DFT results

According to r²SCAN+rVV10, H replacing Se in ordered Mg0.5Zn0.5Se in P-4m2, #115 (ordered phase of the alloy) has a distance from the H atom to its nearest neighbour, Mg (charge +1) of 1.91 Å and a displacement of the H atom from the lattice site (charge +1) of 0.79 Å.